Calculated properties

hexagonal Gd2O2S, (11-20)-oriented surface, 7.6 Å thick film by PBEsol → γ_surf 1.18 J/m²
Sr2Ag (I4/mcm), (101)-oriented surface, 7.9 Å thick film by PET-MAD-S 1.6 (machine-learned potential) → γ_surf 0.47 J/m²
Fe5Pt4Pd (P4/mmm), (110)-oriented surface, 7.6 Å thick film by EAM (force field) → γ_surf 2.48 J/m²
Zn5S2Te3 (I-4m2), (100) surface, 8.2 Å film by HSE12s (remark: doubtful: it includes the strain energy of another functional's geometry) → γ_surf 0.30 J/m²
Ba2Pt3Zn6 (P-62m), (10-10) surface, 13.5 Å film by r2SCAN → γ_surf 0.71 J/m²
BaZnBiSb (I4/mmm), (100)-oriented surface, 11.3 Å thick film by r2SCAN → γ_surf 0.56 J/m²
CdHgTe2 (I-42d), (110) surface, 6.9 Å film by PBEsol → γ_surf 0.24 J/m²
CoPdNi2 (R3m), (11-20) surface, 7.7 Å film by PBEsol → γ_surf 2.30 J/m²
α-Ti (P63/mmc), (10-11)-oriented surface, 19.8 Å thick film by MEAM (force field) → γ_surf 2.36 J/m²; vs experimental value: Ti (P63/mmc): mean surface energy 1.7 J/m²
ordered Mg0.5Zn0.5O (P-4m2), (100)-oriented surface, 14.6 Å thick film by PBEsol+D3(BJ) (remark: doubtful: it includes the strain energy of another functional's geometry) → γ_surf 1.55 J/m²
NbN (I41md), (110)-oriented surface, 6.1 Å thick film by r2SCAN → γ_surf 2.97 J/m²
CdZn4Se4Te (I-4m2), (100)-oriented surface, 6.2 Å thick film by r2SCAN → γ_surf 0.41 J/m²
Zr6CN2 (P-31m), (10-10)-oriented surface, 9.8 Å thick film by SOGGA (remark: doubtful: it includes the strain energy of another functional's geometry) → γ_surf 2.16 J/m²
Al5P2As2Sb (R3m), (11-20)-oriented surface, 8.0 Å thick film by HSE06 → γ_surf 0.73 J/m²
HfZr2TiN4 (P3m1), (11-20)-oriented surface, 7.7 Å thick film by PET-MAD-S 1.6 (machine-learned potential) → γ_surf 2.59 J/m²
Pd3Cu (P63/mmc), (0001)-oriented surface, 8.9 Å thick film by r2SCAN+SOC → γ_surf 1.48 J/m²